Calculated properties

With scalar-relativistic r²SCAN, we obtain for a neutral Ne atom interacting with a neutral Ni atom in vacuum (lowest electronic state found, head-on collision, by centre-of-mass energy) (remark: not checked against measurements) a distance of closest approach at 1000 eV of 0.4084 Å and a distance of closest approach at 3000 eV of 0.2655 Å.

With scalar-relativistic r²SCAN, we obtain for a neutral Br atom interacting with a neutral Tl atom in vacuum (lowest electronic state found, head-on collision, by centre-of-mass energy) (remark: not checked against measurements) a distance of closest approach at 300 eV of 0.957 Å, a distance of closest approach at 1000 eV of 0.710 Å and a distance of closest approach at 3000 eV of 0.518 Å.

With scalar-relativistic ωB97M-V, we obtain for a neutral N atom interacting with a neutral Rb atom in vacuum (lowest electronic state found, head-on collision, by centre-of-mass energy) (remark: not checked against measurements) a distance of closest approach at 1 eV of 1.816 Å, a distance of closest approach at 3 eV of 1.560 Å, a distance of closest approach at 10 eV of 1.290 Å, a distance of closest approach at 30 eV of 1.070 Å, a distance of closest approach at 100 eV of 0.839 Å and a distance of closest approach at 300 eV of 0.621 Å.

With scalar-relativistic MP2, we obtain for a neutral Cr atom interacting with a neutral La atom in vacuum (lowest electronic state found, head-on collision, by centre-of-mass energy) (remark: not checked against measurements) a distance of closest approach at 1 eV of 1.916 Å, a distance of closest approach at 100 eV of 1.074 Å, a distance of closest approach at 300 eV of 0.853 Å, a distance of closest approach at 1000 eV of 0.616 Å and a distance of closest approach at 3000 eV of 0.4423 Å.

Calculations on a neutral Zn atom interacting with a neutral Cs atom in vacuum (lowest electronic state found, head-on collision, by centre-of-mass energy) with scalar-relativistic CCSD(T) (remark: not checked against measurements) yield a distance of closest approach at 1 eV of 2.771 Å, a distance of closest approach at 3 eV of 2.284 Å, a distance of closest approach at 10 eV of 1.807 Å, a distance of closest approach at 30 eV of 1.461 Å, a distance of closest approach at 100 eV of 1.137 Å and a distance of closest approach at 300 eV of 0.892 Å.

Calculations on a neutral In atom interacting with a neutral Te atom in vacuum (lowest electronic state found, head-on collision, by centre-of-mass energy) with scalar-relativistic PBE0 (remark: not checked against measurements) yield a distance of closest approach at 1 eV of 2.025 Å, a distance of closest approach at 3 eV of 1.935 Å, a distance of closest approach at 10 eV of 1.755 Å, a distance of closest approach at 30 eV of 1.522 Å, a distance of closest approach at 100 eV of 1.241 Å and a distance of closest approach at 300 eV of 0.995 Å.

Calculations on a neutral Ar atom interacting with a neutral K atom in vacuum (lowest electronic state found, head-on collision, by centre-of-mass energy) with scalar-relativistic CCSD(T) (remark: not checked against measurements) yield a distance of closest approach at 1000 eV of 0.4623 Å and a distance of closest approach at 3000 eV of 0.2989 Å.

With scalar-relativistic CCSD(T), we obtain for a homonuclear pair of neutral chlorine atoms in isolation (lowest electronic state found, head-on collision, by centre-of-mass energy) (remark: not checked against measurements) a distance of closest approach at 1 eV of 1.586 Å, a distance of closest approach at 3 eV of 1.516 Å, a distance of closest approach at 10 eV of 1.372 Å, a distance of closest approach at 30 eV of 1.187 Å, a distance of closest approach at 100 eV of 0.946 Å and a distance of closest approach at 300 eV of 0.683 Å.

With scalar-relativistic CCSD(T), we obtain for a neutral Xe atom interacting with a neutral Cs atom in vacuum (lowest electronic state found, head-on collision, by centre-of-mass energy) (remark: not checked against measurements) a distance of closest approach at 1 eV of 2.986 Å, a distance of closest approach at 3 eV of 2.621 Å, a distance of closest approach at 10 eV of 2.203 Å, a distance of closest approach at 30 eV of 1.816 Å, a distance of closest approach at 100 eV of 1.394 Å and a distance of closest approach at 300 eV of 1.055 Å.

Calculations on a neutral Ne atom interacting with a neutral Br atom in vacuum (lowest electronic state found, head-on collision, by centre-of-mass energy) with scalar-relativistic Hartree-Fock (remark: not checked against measurements) yield a distance of closest approach at 1000 eV of 0.4459 Å and a distance of closest approach at 3000 eV of 0.2924 Å.

Calculations on a neutral Y atom interacting with a neutral Re atom in vacuum (lowest electronic state found, head-on collision, by centre-of-mass energy) with scalar-relativistic CCSD(T) (remark: not checked against measurements) yield a distance of closest approach at 300 eV of 0.941 Å and a distance of closest approach at 1000 eV of 0.703 Å.

With scalar-relativistic CCSD(T), we obtain for a neutral Y atom interacting with a neutral Hg atom in vacuum (lowest electronic state found, head-on collision, by centre-of-mass energy) (remark: not checked against measurements) a distance of closest approach at 10 eV of 1.860 Å, a distance of closest approach at 30 eV of 1.546 Å and a distance of closest approach at 100 eV of 1.231 Å.

With scalar-relativistic Hartree-Fock, we obtain for a neutral Mo atom interacting with a neutral Ag atom in vacuum (lowest electronic state found, head-on collision, by centre-of-mass energy) (remark: not checked against measurements) a distance of closest approach at 1000 eV of 0.694 Å and a distance of closest approach at 3000 eV of 0.4916 Å.

Calculations on a neutral Fe atom interacting with a neutral Mo atom in vacuum (lowest electronic state found, head-on collision, by centre-of-mass energy) with scalar-relativistic PBE0 (remark: not checked against measurements) yield a distance of closest approach at 1 eV of 1.783 Å, a distance of closest approach at 3 eV of 1.568 Å, a distance of closest approach at 10 eV of 1.390 Å, a distance of closest approach at 30 eV of 1.213 Å, a distance of closest approach at 100 eV of 0.995 Å and a distance of closest approach at 300 eV of 0.795 Å.

With scalar-relativistic CCSD(T), we obtain for a neutral Zn atom interacting with a neutral Ta atom in vacuum (lowest electronic state found, head-on collision, by centre-of-mass energy) (remark: not checked against measurements) a distance of closest approach at 300 eV of 0.868 Å.

Calculations on a neutral Ge atom interacting with a neutral Nb atom in vacuum (lowest electronic state found, head-on collision, by centre-of-mass energy) with scalar-relativistic LDA (remark: not checked against measurements) yield a distance of closest approach at 1 eV of 1.769 Å, a distance of closest approach at 3 eV of 1.703 Å, a distance of closest approach at 10 eV of 1.556 Å, a distance of closest approach at 30 eV of 1.348 Å, a distance of closest approach at 100 eV of 1.086 Å and a distance of closest approach at 300 eV of 0.841 Å.

With scalar-relativistic r²SCAN, we obtain for a neutral C atom interacting with a neutral Ar atom in vacuum (lowest electronic state found, head-on collision, by centre-of-mass energy) (remark: not checked against measurements) a distance of closest approach at 1 eV of 1.712 Å, a distance of closest approach at 3 eV of 1.460 Å, a distance of closest approach at 10 eV of 1.195 Å, a distance of closest approach at 30 eV of 0.975 Å, a distance of closest approach at 100 eV of 0.742 Å and a distance of closest approach at 300 eV of 0.510 Å.

With scalar-relativistic LDA, we obtain for a neutral Cr atom interacting with a neutral Co atom in vacuum (lowest electronic state found, head-on collision, by centre-of-mass energy) (remark: not checked against measurements) a distance of closest approach at 1 eV of 1.421 Å, a distance of closest approach at 3 eV of 1.361 Å, a distance of closest approach at 10 eV of 1.241 Å, a distance of closest approach at 30 eV of 1.090 Å, a distance of closest approach at 100 eV of 0.890 Å and a distance of closest approach at 300 eV of 0.696 Å.

With scalar-relativistic MP2, we obtain for a neutral V atom interacting with a neutral Se atom in vacuum (lowest electronic state found, head-on collision, by centre-of-mass energy) (remark: not checked against measurements) a distance of closest approach at 1 eV of 1.680 Å, a distance of closest approach at 3 eV of 1.619 Å, a distance of closest approach at 10 eV of 1.477 Å, a distance of closest approach at 100 eV of 1.019 Å, a distance of closest approach at 300 eV of 0.783 Å and a distance of closest approach at 1000 eV of 0.543 Å.

Calculations on a neutral Rb atom interacting with a neutral Rh atom in vacuum (lowest electronic state found, head-on collision, by centre-of-mass energy) with scalar-relativistic ωB97M-V (remark: not checked against measurements) yield a distance of closest approach at 1 eV of 1.885 Å, a distance of closest approach at 3 eV of 1.777 Å, a distance of closest approach at 10 eV of 1.596 Å, a distance of closest approach at 30 eV of 1.386 Å, a distance of closest approach at 100 eV of 1.131 Å and a distance of closest approach at 300 eV of 0.905 Å.

Calculations on a neutral K atom interacting with a neutral Pd atom in vacuum (lowest electronic state found, head-on collision, by centre-of-mass energy) with scalar-relativistic Hartree-Fock (remark: not checked against measurements) yield a distance of closest approach at 1000 eV of 0.581 Å and a distance of closest approach at 3000 eV of 0.3957 Å.

Calculations on a neutral Cd atom interacting with a neutral Bi atom in vacuum (lowest electronic state found, head-on collision, by centre-of-mass energy) with scalar-relativistic ωB97M-V (remark: not checked against measurements; lacks spin-orbit coupling, which matters here) yield a distance of closest approach at 1 eV of 2.358 Å, a distance of closest approach at 3 eV of 2.119 Å, a distance of closest approach at 10 eV of 1.841 Å, a distance of closest approach at 30 eV of 1.576 Å and a distance of closest approach at 100 eV of 1.290 Å.

Calculations on a neutral Ru atom interacting with a neutral I atom in vacuum (lowest electronic state found, head-on collision, by centre-of-mass energy) with scalar-relativistic r²SCAN (remark: not checked against measurements) yield a distance of closest approach at 1000 eV of 0.715 Å and a distance of closest approach at 3000 eV of 0.515 Å.

With scalar-relativistic Hartree-Fock, we obtain for a neutral He atom interacting with a neutral Al atom in vacuum (lowest electronic state found, head-on collision, by centre-of-mass energy) (remark: not checked against measurements) a distance of closest approach at 1000 eV of 0.1589 Å and a distance of closest approach at 3000 eV of 0.0784 Å.

With scalar-relativistic Hartree-Fock, we obtain for a neutral Ti atom interacting with a neutral Re atom in vacuum (lowest electronic state found, head-on collision, by centre-of-mass energy) (remark: not checked against measurements) a distance of closest approach at 300 eV of 0.844 Å, a distance of closest approach at 1000 eV of 0.626 Å and a distance of closest approach at 3000 eV of 0.4477 Å.

With scalar-relativistic LDA, we obtain for a neutral Ba atom interacting with a neutral Lu atom in vacuum (lowest electronic state found, head-on collision, by centre-of-mass energy) (remark: not checked against measurements) a distance of closest approach at 1 eV of 2.310 Å, a distance of closest approach at 3 eV of 2.130 Å, a distance of closest approach at 10 eV of 1.851 Å, a distance of closest approach at 30 eV of 1.570 Å, a distance of closest approach at 100 eV of 1.261 Å and a distance of closest approach at 300 eV of 0.996 Å.

With scalar-relativistic CCSD(T), we obtain for a neutral In atom interacting with a neutral Ta atom in vacuum (lowest electronic state found, head-on collision, by centre-of-mass energy) (remark: not checked against measurements; lacks spin-orbit coupling, which matters here) a distance of closest approach at 1 eV of 2.163 Å, a distance of closest approach at 3 eV of 2.020 Å, a distance of closest approach at 10 eV of 1.791 Å, a distance of closest approach at 30 eV of 1.532 Å and a distance of closest approach at 100 eV of 1.232 Å.

Calculations on an isolated pair of neutral Na and Ba atoms (lowest electronic state found, head-on collision, by centre-of-mass energy) with scalar-relativistic r²SCAN (remark: not checked against measurements) yield a distance of closest approach at 1000 eV of 0.525 Å and a distance of closest approach at 3000 eV of 0.3517 Å.

Calculations on a neutral Sr atom interacting with a neutral Nb atom in vacuum (lowest electronic state found, head-on collision, by centre-of-mass energy) with scalar-relativistic CCSD(T) (remark: not checked against measurements) yield a distance of closest approach at 3 eV of 1.985 Å, a distance of closest approach at 10 eV of 1.717 Å, a distance of closest approach at 30 eV of 1.461 Å, a distance of closest approach at 100 eV of 1.169 Å, a distance of closest approach at 300 eV of 0.911 Å and a distance of closest approach at 1000 eV of 0.648 Å.

Calculations on an isolated pair of neutral B and Ga atoms (lowest electronic state found, head-on collision, by centre-of-mass energy) with scalar-relativistic ωB97M-V (remark: not checked against measurements) yield a distance of closest approach at 1000 eV of 0.3324 Å and a distance of closest approach at 3000 eV of 0.2029 Å.

With scalar-relativistic PBE0, we obtain for a neutral Tc atom interacting with a neutral In atom in vacuum (lowest electronic state found, head-on collision, by centre-of-mass energy) (remark: not checked against measurements) a distance of closest approach at 1000 eV of 0.701 Å and a distance of closest approach at 3000 eV of 0.501 Å.

With scalar-relativistic ωB97M-V, we obtain for a neutral Ga atom interacting with a neutral In atom in vacuum (lowest electronic state found, head-on collision, by centre-of-mass energy) (remark: not checked against measurements) a distance of closest approach at 1 eV of 2.028 Å, a distance of closest approach at 3 eV of 1.877 Å, a distance of closest approach at 10 eV of 1.638 Å, a distance of closest approach at 30 eV of 1.386 Å, a distance of closest approach at 100 eV of 1.117 Å and a distance of closest approach at 300 eV of 0.883 Å.